{"compound": "VMo3S8", "space_group": "No. 187", "method": "rev-vdW-DF2", "electronic density of states near the Fermi level (within about 0.4 eV) [states/eV per atom]": 0.178, "spin polarisation near the Fermi level [%]": -14.17, "largest single-site spin moment (m_max) [Bohr magnetons]": 0.646}
{"compound": "AuBiTe", "space_group": "C2/c", "method": "DFT-PBEsol", "remark": "doubtful: it relaxed to a cell whose proportions differ from the given one's by over 8%", "bulk elastic modulus [GPa]": 40}
{"compound": "ordered MoS0.25Se1.5Te0.25", "space_group": "No. 8", "method": "r2SCAN+D3(BJ)", "average electron effective mass [mₑ]": 0.71}
{"compound": "TiMnCl6", "space_group": "No. 148", "system": "+3.38% [11-20]/[0001] shear strain", "method": "DFT-r2SCAN", "total magnetic moment per atom [μB/atom]": 0.62}
{"compound": "Sn2In3IrScY2", "space_group": "No. 38", "method": "MS-PBEl", "electronic density of states near the Fermi level (within about 0.2 eV) [states/eV per atom]": 0.292}
{"compound": "ordered In0.5Al0.5S", "space_group": "No. 12", "method": "rev-vdW-DF2", "volume per atom [Å^3/atom]": 25.2}
{"compound": "Zn2CdS3", "space_group": "No. 156", "method": "DFT-PBEsol", "C33 [GPa]": 132.0, "C44 [GPa]": 21.96, "ν_VRH": 0.334, "longitudinal wave speed cL in a polycrystal [km s⁻¹]": 4.868, "transverse sound velocity vt of the polycrystalline aggregate [km s⁻¹]": 2.429, "Debye temperature from elastic constants [K]": 294.0}
{"compound": "InCuSe2", "space_group": "No. 46", "system": "Ima2-type ordering", "method": "DFT-r2SCAN", "ΔE vs. P-4m2 order [meV atom⁻¹]": 29.14}
{"compound": "SnAgCuAu", "space_group": "No. 40", "method": "PET-OMat-S (machine-learned potential)", "bulk elastic modulus [GPa]": 77}
{"compound": "Mg2Y2Rh4SnSi3", "space_group": "C2/m", "system": "P-1 order with 46% unlike pairs", "method": "MACE-MPA-0 (machine-learned potential)", "bulk elastic modulus [GPa]": 103}
{"compound": "Hg2CdTe3", "space_group": "No. 164", "method": "DFT-HSE06", "remark": "doubtful: it includes the strain energy of another functional's geometry", "ΔHf [eV/atom]": -0.16}
{"compound": "PtPd5Co6Fe4", "space_group": "No. 2", "method": "BEEF-vdW", "remark": "doubtful: the cells may differ in a second way, such as a distortion that only some of them made, so their differences needn't come from the stated change", "electronic density of states near the Fermi level (within about 0.4 eV) [states/eV per atom]": 1.038, "spin polarisation near the Fermi level [%]": -69.43, "largest single-site spin moment (m_max) [Bohr magnetons]": 2.773}